First-principles data

formula & case & theory & remark & result \\
\hline
Pca2₁ Hf0.5Zr0.5O2 & (101) film under 0% biaxial strain, one quasirandom Hf16Zr16O64 supercell, lowest of the unconstrained polarization-reversal paths found, 32 f.u. reversed & r2SCAN & not checked against measurements & ΔEsw (switching barrier) 61.7 meV per formula unit \\
hexagonal wurtzite Zn0.67Mg0.33O having Na on 8.33% of its cation sites and compensating vacancies on 4.17% of its O sites & no applied stress, one quasirandom Zn28Mg16Na4O46 supercell, lowest-energy route found for polarity inversion of 48 f.u., path unconstrained & LDA & not checked against measurements & ΔEsw (switching barrier) 45.5 meV per formula unit \\
wz-AlN:Zn,Ge with 12.5% Zn and 12.5% Ge as percentages of all cation sites & no applied stress, one quasirandom Al36Zn6Ge6N48 supercell, lowest-energy route found for polarity inversion of 48 f.u., path unconstrained & r2SCAN+rVV10 & not checked against measurements & ΔEsw (switching barrier) 89.4 meV per formula unit \\
Hf0.5Zr0.5O2 (polar orthorhombic, Pca2_1) co-doped with Al on 6.25% and Gd on 6.25% of cation sites, with charge-compensating vacancies on 3.12% of the O sublattice & zero pressure, single Hf14Zr14Al2Gd2O62 SQS realization, uniform (no nucleation or domain walls) switching via Pbcm with through-plane O displacement past the cations & r2SCAN+rVV10 & not checked against measurements & ΔEsw (switching barrier) 148.7 meV per formula unit; E_reversed − E_initial (dopants fixed in place) 7.0 meV per formula unit; half of the polarisation reversal 2P_s along the c-axis 78.1 μC/cm² \\
wz-Al0.75Sc0.25N:Mg,Hf with 2.08% Mg and 2.08% Hf as percentages of all cation sites & no applied stress, one quasirandom Al34Sc12HfMgN48 supercell, lowest-energy route found for polarity inversion of 48 f.u., path unconstrained & LDA & not checked against measurements & ΔEsw (switching barrier) 68.2 meV per formula unit \\
wurtzite AlN with Mg on 16.7% of the cation sites and Ti on 16.7% of the cation sites & (0001) film at -2% biaxial strain, one quasi-random Al32Mg8Ti8N48 cell, uniform polarization reversal through the layered hexagonal structure & PBEsol & not checked against measurements & ΔEsw (switching barrier) 372.3 meV per formula unit; E_reversed − E_initial (dopants fixed in place) -1.0 meV per formula unit; half of the polarisation reversal 2P_s along the c-axis 134.2 μC/cm² \\
Pca2₁ HfO2 with 6.25% Sc on cation sites, compensated by vacancies on 1.56% of O sites & uniform cation-plane-crossing switching path through Pbcm (oxygen crosses), (001) film, ε_biax = +3%, one quasirandom Hf30Sc2O63 cell & PBEsol & not checked against measurements & ΔEsw (switching barrier) 169.7 meV per formula unit; E_reversed − E_initial (dopants fixed in place) 2.4 meV per formula unit; half of the polarisation reversal 2P_s along the c-axis 71.9 μC/cm² \\
wz-GaN:Zn,Si with 16.7% Zn and 16.7% Si as percentages of all cation sites & (0001) film, +2% biaxial strain, Ga32Zn8Si8N48 SQS cell, homogeneous polarization switching via the h-BN-like structure & HSE06 on r2SCAN+rVV10 geometries & not checked against measurements & ΔEsw (switching barrier) 487.9 meV per formula unit \\
ferroelectric orthorhombic (Pca2_1) HfO2 with 1.56% uncompensated oxygen vacancies (per O site) & (001) film at 0% biaxial strain, Hf32O63 cell, lowest unconstrained path found for polarization reversal in 32 formula units & r2SCAN+rVV10 & not checked against measurements; a path that begins at a vacancy wasn't tried & ΔEsw (switching barrier) 37.9 meV per formula unit \\
wz-Al0.75Sc0.25N:Ca,Hf with 4.17% Ca and 4.17% Hf as percentages of all cation sites & σ = 0, Al32Sc12Hf2Ca2N48 SQS (one configuration), homogeneous P reversal, wurtzite → h-BN-like → inverted wurtzite & LDA & not checked against measurements & ΔEsw (switching barrier) 64.5 meV per formula unit; E_reversed − E_initial (dopants fixed in place) 17.9 meV per formula unit; half of the polarisation reversal 2P_s along the c-axis 108.4 μC/cm² \\
Pca2₁ ZrO2 with 6.25% Ga on cation sites, compensated by vacancies on 1.56% of O sites & (001) film, -3% biaxial strain, Zr30Ga2O63 SQS cell, homogeneous polarization switching with polar and spacer layers interchanged & PBEsol & not checked against measurements & ΔEsw (switching barrier) 39.7 meV per formula unit; E_reversed − E_initial (dopants fixed in place) 32.4 meV per formula unit; half of the polarisation reversal 2P_s along the c-axis 53.2 μC/cm² \\
Pca2₁ HfO2 with 6.25% Ca on cation sites, compensated by vacancies on 3.12% of O sites & (001) film, -2% biaxial strain, Hf30Ca2O62 SQS cell, homogeneous polarization switching with polar and spacer layers interchanged & r2SCAN & not checked against measurements & ΔEsw (switching barrier) 77.4 meV per formula unit; E_reversed − E_initial (dopants fixed in place) 54.6 meV per formula unit; half of the polarisation reversal 2P_s along the c-axis 50.7 μC/cm² \\
Pca2₁ ZrO2 with 6.25% Lu on cation sites, compensated by vacancies on 1.56% of O sites & uniform cation-plane-crossing switching path through Pbcm (oxygen crosses), (001) film, ε_biax = -2%, one quasirandom Zr30Lu2O63 cell & r2SCAN+rVV10 & not checked against measurements & ΔEsw (switching barrier) 122.0 meV per formula unit; E_reversed − E_initial (dopants fixed in place) 1.5 meV per formula unit; half of the polarisation reversal 2P_s along the c-axis 65.3 μC/cm² \\
wz-Al0.75Sc0.25N:Mg,Hf with 8.33% Mg and 8.33% Hf as percentages of all cation sites & σ = 0, Al28Sc12Hf4Mg4N48 SQS (one configuration), homogeneous P reversal, wurtzite → h-BN-like → inverted wurtzite & LDA & not checked against measurements & ΔEsw (switching barrier) 21.8 meV per formula unit; E_reversed − E_initial (dopants fixed in place) 5.0 meV per formula unit; half of the polarisation reversal 2P_s along the c-axis 100.3 μC/cm² \\
wurtzite GaN with In on 8.33% of the cation sites & (0001) film at +2% biaxial strain, one quasi-random Ga44In4N48 cell, uniform polarization reversal through the layered hexagonal structure & r2SCAN & not checked against measurements & ΔEsw (switching barrier) 469.8 meV per formula unit; E_reversed − E_initial (dopants fixed in place) 0.0 meV per formula unit; half of the polarisation reversal 2P_s along the c-axis 123.5 μC/cm² \\
Mg- and Nb-codoped o-ZrO2 (Pca2₁), Mg at 6.25% and Nb at 12.5% of the cation sublattice & unstressed, one Zr26Nb4Mg2O64 SQS, uniform polarization inversion, polar → tetragonal → reversed polar & r2SCAN+rVV10 & not checked against measurements & ΔEsw (switching barrier) 31.3 meV per formula unit; E_reversed − E_initial (dopants fixed in place) -7.4 meV per formula unit; half of the polarisation reversal 2P_s along the c-axis 52.3 μC/cm² \\